DFT results

Task: estimate the LC-ωPBE-D3(BJ)/SMD//B3LYP-D4 result for the aqueous oxidation of the Si-Si bond of SiH(SiH3)2-SiH3 (a cluster model of silicon) by H2O2 (no further explicit waters, etchant at 1 mol/L, one-step oxidation) (remark: this method missed its lab check; the change with temperature is unreliable).
Answer: log10 of the per-bond transition state theory rate in s⁻¹ at 80 °C in 1 M etchant -14.4

Task: estimate the ωB97M-V/C-PCM//B3LYP-D4 result for the aqueous-phase H2O2 oxidation of the Si(SiH3)(OH)2-SiH3 cluster model of Si at its Si-Si bond (1 M etchant, +4 explicit H2O, multi-step oxidation) (remark: this method missed its lab check; the change with temperature is unreliable).
Answer: log10 of the per-bond transition state theory rate in s⁻¹ at 80 °C in 1 M etchant -2.8

Task: estimate the ωB97M-V/C-PCM//B3LYP-D4 result for H2SO5 oxidation of the Ge–Ge linkage of Ge(GeH3)(OH)2-GeH3 (a molecular model of germanium) in water (3 additional explicit water molecules, 1 M preassociated etchant, stepwise oxidation) (remark: this method missed its lab check; the change with temperature is unreliable; probably too high, as this functional overestimates saddles with a long O-O bond; ωB97M-V's barriers for Ge and SiGe are far above those from measured etch rates).
Answer: decadic logarithm of the Eyring–Polanyi rate per bond in s⁻¹ at 80 °C with the pre-formed etchant complex at 1 mol dm⁻³ -4.7 and decadic logarithm of the Eyring–Polanyi rate per bond in s⁻¹ at 130 °C with the pre-formed etchant complex at 1 mol dm⁻³ -3.7

Task: estimate the LC-ωPBE-D3(BJ)/SMD//B3LYP-D4 result for the cleavage of the Y-O bond in Y(OH)2(H2O)-OSi(OH)3 (a model cluster for Y silicate) by aqueous HF (3 extra explicit H2O, [etchant] = 1 M, incoming ligand coordinates to the metal first) (remark: this method missed its lab check; the change with temperature is unreliable; the metal has fewer neighbors than in many solids, so may react far more easily than its film; the metal may hold too few waters; ωB97M-V's barriers on metals are below measured ones; forms with a further bridge, which can be much lower, were left out).
Answer: log10 of the per-bond transition state theory rate in s⁻¹ at 80 °C in 1 M etchant 7.9

Q: What does r2SCAN-D4/SMD//B3LYP-D4 give for the aqueous cleavage of the Ti-O bond of Ti(OH)2F-OTi(OH)3 (a cluster model of TiO2) by HCl (3 further explicit waters, etchant at 1 mol/L, its parts already together, a path on which the metal first binds the new group) (remark: this method missed its lab check; the change with temperature is unreliable; a lower path may exist; the metal has fewer neighbors than in many solids, so may react far more easily than its film; the metal may hold too few waters; ωB97M-V's barriers on metals are below measured ones; forms with a further bridge, which can be much lower, were left out)?
A: The decadic logarithm of the Eyring–Polanyi rate per bond in s⁻¹ at 80 °C with the pre-formed etchant complex at 1 mol dm⁻³ is 6.0.

Task: estimate the r2SCAN-D4/SMD//B3LYP-D4 result for the H3O⁺-assisted aqueous reaction of HF with the low-k SiOCH model cluster Si(OH)F2-CH3 that breaks the Si–C bond (reactants plus 3 explicit H2O, preformed etchant complex conc. 1 M, associative mechanism) (remark: this method missed its lab check; the change with temperature is unreliable).
Answer: decadic logarithm of the Eyring–Polanyi rate per bond in s⁻¹ at 80 °C with the pre-formed etchant complex at 1 mol dm⁻³ -8.8

Q: What does ωB97M-V/C-PCM//B3LYP-D4 give for the reaction Si(OH)3-SiH(SiH3)2 + HF2⁻ (Si-Si cleavage, aqueous, Si cluster model) (3 additional explicit water molecules, 1 M etchant, associative mechanism) (remark: this method missed its lab check; the change with temperature is unreliable)?
A: The log10 of the per-bond transition state theory rate in s⁻¹ at 80 °C in 1 M etchant is 4.1.

Q: What does LC-ωPBE-D3(BJ)/SMD//B3LYP-D4 give for In–N bond cleavage in InF2(H2O)-NHIn(OH)2(H2O) (a cluster model of InN) by H3PO4 in aqueous solution (3 extra explicit H2O, [etchant] = 1 M, incoming ligand coordinates to the metal first) (remark: this method missed its lab check; the change with temperature is unreliable; the metal has fewer neighbors than in many solids, so may react far more easily than its film; the metal may hold too few waters; ωB97M-V's barriers on metals are below measured ones; forms with a further bridge, which can be much lower, were left out)?
A: The log10 of the per-bond transition state theory rate in s⁻¹ at 80 °C in 1 M etchant is 0.2 and the log10 of the per-bond transition state theory rate in s⁻¹ at 160 °C in 1 M etchant is 2.3.

Q: What does ωB97M-V/C-PCM//B3LYP-D4 give for Ge–Si bond cleavage in Ge(SiH3)(OH)2-SiH3 (a cluster model of SiGe) by HF in aqueous solution (1 extra explicit H2O, 1 M etchant, direct path, no adduct) (remark: this method missed its lab check; the change with temperature is unreliable; ωB97M-V's barriers for Ge and SiGe are far above those from measured etch rates)?
A: The log10 of the per-bond transition state theory rate in s⁻¹ at 80 °C in 1 M etchant is -17.0.

Q: What does ωB97M-V/C-PCM//B3LYP-D4 give for the aqueous-phase oxidation of SiH2(GeH3)-GeH3 (a cluster representing SiGe) at the Si-Ge bond by the HO2⁻ ion (1 explicit waters beyond the reactants, c(etchant) = 1 mol/L, multistep oxidation) (remark: this method missed its lab check; the change with temperature is unreliable; with so few waters the barrier may be far off; ωB97M-V's barriers for Ge and SiGe are far above those from measured etch rates)?
A: The log10 of the per-bond transition state theory rate in s⁻¹ at 80 °C in 1 M etchant is 6.3.

Q: What does LC-ωPBE-D3(BJ)/SMD//B3LYP-D4 give for Si-O bond breaking by H2O in the water-solvated Si(OSiH3)F2-OSiH3 cluster model of SiO2 (+4 explicit H2O, pure H2O, associative) (remark: this method missed its lab check; the change with temperature is unreliable)?
A: The per-bond log10 TST rate (rate in s⁻¹) in water alone at T = 80 °C is 3.8 and the per-bond log10 TST rate (rate in s⁻¹) in water alone at T = 160 °C is 3.6.

Task: estimate the PBE0-D3(BJ)/SMD//B3LYP-D4 result for the wet-chemical oxidation of the Ge-Ge bond in a GeH2(OH)-GeH3 cluster representing germanium by aqueous ClO⁻ (1 M etchant, +3 explicit H2O, multi-step oxidation) (remark: this method missed its lab check; the change with temperature is unreliable; only the oxidant's O transfer was searched, and its Cl transfer may be much faster; ωB97M-V's barriers for Ge and SiGe are far above those from measured etch rates).
Answer: log10 of the per-bond transition state theory rate in s⁻¹ at 80 °C in 1 M etchant -0.5

Q: What does r2SCAN-D4/SMD//B3LYP-D4 give for hydrolytic cleavage of the germanium–oxygen bond of the GeO2 model compound Ge(OGeH3)(OH)2-OGeH3 by H3O⁺ in aqueous acid (3 additional explicit water molecules, 1 M etchant, associative mechanism) (remark: this method missed its lab check; the change with temperature is unreliable; probably too high, as the hydronium must stay beside the bond)?
A: The log10 of the per-bond transition state theory rate in s⁻¹ at 80 °C in 1 M etchant is 4.8 and the log10 of the per-bond transition state theory rate in s⁻¹ at 160 °C in 1 M etchant is 4.2.

Q: What does PBE0-D3(BJ)/SMD//B3LYP-D4 give for HO2⁻ oxidation of the Si–C bond of the low-k organosilicate model cluster Si(OH)2F–CH3 in water (1 M etchant, +3 explicit H2O, multi-step oxidation) (remark: this method missed its lab check; the change with temperature is unreliable)?
A: The log10 of the per-bond transition state theory rate in s⁻¹ at 80 °C in 1 M etchant is -4.0.

Q: What does LC-ωPBE-D3(BJ)/SMD//B3LYP-D4 give for HF2⁻-induced splitting of Ge(SiH3)3-OH (SiGe model cluster) at its Ge–O bond under aqueous conditions (3 additional explicit water molecules, 1 M etchant, associative mechanism) (remark: this method missed its lab check; the change with temperature is unreliable)?
A: The log10 of the per-bond transition state theory rate in s⁻¹ at 80 °C in 1 M etchant is 4.5.

Q: What does LC-ωPBE-D3(BJ)/SMD//B3LYP-D4 give for the aqueous ScCl2(H2O)-NHSc(OH)2(H2O) + HF + H3O⁺ reaction (Sc–N cleavage, ScN cluster model) (microsolvated by 3 additional H2O, c(preassociated etchant) = 1 mol/L, entering ligand first adds to the metal center) (remark: this method missed its lab check; the change with temperature is unreliable; a structure keeps a stray imaginary mode; rough, as its top isn't a saddle; the metal has fewer neighbors than in many solids, so may react far more easily than its film; the metal may hold too few waters; ωB97M-V's barriers on metals are below measured ones; forms with a further bridge, which can be much lower, were left out)?
A: The decadic logarithm of the Eyring–Polanyi rate per bond in s⁻¹ at 80 °C with the pre-formed etchant complex at 1 mol dm⁻³ is 2.2.